DFT results

[r2SCAN] NiPdAuZn in F-43m: absorption cross section per unit volume of a small sphere in water from 400 to 700 nm = 18 μm²/μm³, absorption cross section per unit volume of a small sphere in water from 700 to 1350 nm = 6.2 μm²/μm³
[r2SCAN] ordered LaGa2.5Al0.5 in Amm2: n(La 5d) per atom summed over filled states = 2.3, DOS-weighted average of E − EF over occupied La 5d states = -2.10 eV, n(La 4f) per atom summed over filled states = 0.1, DOS-weighted average of E − EF over occupied La 4f states = -1.39 eV, n(Ga 4s) per atom summed over filled states = 1.1, DOS-weighted average of E − EF over occupied Ga 4s states = -5.85 eV
[r2SCAN] Ca3Cu8Ga in R3m: absorption cross section per unit volume of a small sphere in water from 400 to 700 nm = 22 μm²/μm³, absorption cross section per unit volume of a small sphere in water from 700 to 1350 nm = 4.4 μm²/μm³
[r2SCAN+rVV10] CsMnSe2 in C2/c: B/G = 2.19, vl = 2.39 km s⁻¹, transverse elastic wave velocity vt = 1.27 km s⁻¹, mean sound speed = 1.42 km s⁻¹, Debye temperature (ΘD) = 133 K, lower limit of lattice thermal conductivity = 0.27 W m⁻¹ K⁻¹
[r2SCAN] ScSbO4 in I41md: E_hull = 23 meV/atom, cohesive energy (E_coh) = 5.52 eV/atom, density ρ = 5.39 g/cc, formation energy with SOC = -2.526 eV/atom
[r2SCAN+rVV10 shifted to the HSE06 gap] K3ZnCl5 in I4/mcm: static refractive index n(0) = 1.64, high-frequency dielectric constant = 2.68, RI at 589 nm = 1.66, long-wavelength Δn = 0.009, birefringence (λ = 589 nm) = 0.009, Abbe value = 48
[r2SCAN] LaAl4 in I4/mmm: heat of formation = -0.38 eV/atom [measured: LaAl4 (phase not stated): formation enthalpy = -42.2 kcal/mol (298 K)]
[r2SCAN+rVV10] UH12C8O6 in P-1: n(U 6d) per atom summed over filled states = 1.7, occupied U 6d band centre relative to the VBM = -3.26 eV, n(U 5f) per atom summed over filled states = 2.6, occupied U 5f band centre relative to the VBM = -1.44 eV, n(H 1s) per atom summed over filled states = 0.7, occupied H 1s band centre relative to the VBM = -3.47 eV
[r2SCAN+rVV10] Rb(NH3)2Te in C2/c: heat of formation = -0.48 eV/atom
[r2SCAN+U] Ce3NbO7 in Cmcm: nearest-neighbour bond length d(Nb–O) = 1.99 Å, nearest-neighbour bond length d(Ce–O) = 2.30 Å
[r2SCAN+U] Li3MnO4 in Pmn21: n(Mn 3d) per atom summed over filled states = 4.8, occupied Mn 3d band centre relative to the VBM = -4.37 eV, n(O 2p) per atom summed over filled states = 5.0, occupied O 2p band centre relative to the VBM = -2.92 eV
[HSE06] Pb7SnTe8 in Fm-3m: calculated electronic band gap = 0.73 eV
[r2SCAN] Co2NiP in I-4: magnetic moment at the Ni site = 0.11 Bohr magnetons
[r2SCAN] SrZrNi10 in Pmmm: atomic volume = 13.3 A^3/atom
[r2SCAN+rVV10] RbNaPbSe2 in C2/m: calculated electronic band gap = 1.73 eV
[r2SCAN] YScGe in P-62m: electric field gradient Vzz at Y = 1.51 ×10²¹ V/m², η of the EFG at Y = 0.14, electric field gradient Vzz at Sc = 1.46 ×10²¹ V/m², η of the EFG at Sc = 0.95, abs(CQ) for Sc = 7.76 MHz, position of the highest-frequency peak in the scandium NQR spectrum = 1.50 MHz
[r2SCAN] WMnCo in Imma: abs(m_spin) on Mn (SOC) = 2.64 Bohr magnetons
[r2SCAN] PtZn2 in Cmcm: elastic stiffness C44 = 79.5 GPa, elastic stiffness C55 = 86.2 GPa, elastic stiffness C66 = 68.3 GPa
[r2SCAN+rVV10] RbPbSbBr6 in P312: conduction-band density-of-states effective mass = 0.71 m_e, conduction band effective density of states Nc at room temperature = 1.5e+19 per cm³, E_CB2 − E_CB1 = 0.37 eV, hole mass = 4.6 m_e, density-of-states mass md* for holes = 5.0 m_e, NV (300 K) = 2.8e+20 per cm³
[r2SCAN] Zn2Ga2Sn in I4/mmm: bulk modulus B = 64 GPa
[r2SCAN] Sr2CuIn7 in P-4m2: 450 nm reflectance = 65 %, 550 nm reflectance = 58 %, 633 nm reflectance = 62 %, 650 nm reflectance = 62 %
[r2SCAN shifted to the HSE06 gap+SOC] BiTa7O19 in P-6c2: static refractive index n(0) = 2.25, high-frequency dielectric constant = 5.05, RI at 589 nm = 2.32, long-wavelength Δn = 0.047, birefringence (λ = 589 nm) = 0.054, Abbe value = 22
[r2SCAN] HoRuB2 in Pnma: electric field gradient Vzz at Ru = 6.38 ×10²¹ V/m², η of the EFG at Ru = 0.79, abs(CQ) for Ru = 70.9 MHz, position of the highest-frequency peak in the ruthenium NQR spectrum = 19.4 MHz, electric field gradient Vzz at B = 0.31 ×10²¹ V/m², η of the EFG at B = 0.81
[r2SCAN+rVV10] Bi2MgMnSe4Br2 in C2/m: hole effective mass along a = 0.49 m_e, hole effective mass along the b axis = 0.56 m_e, hole effective mass along the c axis = 3.8 m_e
[r2SCAN+rVV10] PdN2F2 in C2/m: E_hull = 128 meV/atom, cohesive energy (E_coh) = 3.91 eV/atom, density ρ = 3.62 g/cc
[r2SCAN] Co7Ni2 in P-31m (remark: metallic, and in good metals electrons carry most of the heat): B/G = 2.19, vl = 6.18 km s⁻¹, transverse elastic wave velocity vt = 3.29 km s⁻¹, mean sound speed = 3.68 km s⁻¹, Debye temperature (ΘD) = 497 K, lower limit of lattice thermal conductivity = 1.5 W m⁻¹ K⁻¹
[r2SCAN] Ti2FeB2 in Cmmm: maximum ρλ over the transport axes = 31.3 ×10⁻¹⁶ Ω m²
[HSE06] Fr2PdF4 in P4/mmm: calculated smallest valence-to-conduction band separation at the same k-point = 4.16 eV, calculated band gap with SOC = 4.11 eV, calculated min. direct gap (incl. SOC) = 4.11 eV
[r2SCAN] TiRuSi in Ima2: average volume of titanium atoms by Bader partitioning = 9.6 Å³, average volume of ruthenium atoms by Bader partitioning = 18.0 Å³, average volume of silicon atoms by Bader partitioning = 14.7 Å³
[r2SCAN+rVV10 shifted to the HSE06 gap] Ba6Sn7S20 in C2/c: static refractive index n(0) = 2.35, high-frequency dielectric constant = 5.53, RI at 589 nm = 2.50, long-wavelength Δn = 0.052, birefringence (λ = 589 nm) = 0.073, direct-transition absorption onset at α = 1 × 10⁴ cm⁻¹ = 2.64 eV
[r2SCAN] Ti3Co4As4 in Pm: bulk modulus B = 148 GPa
[r2SCAN] Cu3Au3Al2 in Immm: nearest-neighbour bond length d(Au–Al) = 2.58 Å, nearest-neighbour bond length d(Cu–Au) = 2.62 Å, closest Cu–Cu contact distance = 2.63 Å